DFT results

Formula	Case	Method	Remark	Log10 of the binding constant at 25 °C
the aqueous equilibrium [Co(H2O)6]²⁺ + Br⁻ ⇌ [CoBr(H2O)5]⁺ + H2O	-	r2SCAN-D4/SMD//B3LYP-D4 with 12 explicit outer waters	the same calculation in ωB97M-V/SMD missed its lab check; the method's mean absolute error on like measurements is 1.9 log units	1.0
aqueous equilibrium [Pb(H2O)6]²⁺ + C2H4O7P2⁴⁻ ⇌ [Pb(C2H4O7P2)(H2O)]²⁻ + 5 H2O	ligand, in any protonation state: 1-hydroxyethane-1,1-diphosphonate	PBE0-D3(BJ)/SMD//B3LYP-D4 with no outer waters	the same calculation in ωB97M-V/SMD missed its lab check; the method's mean absolute error on like measurements is 8.8 log units	34.8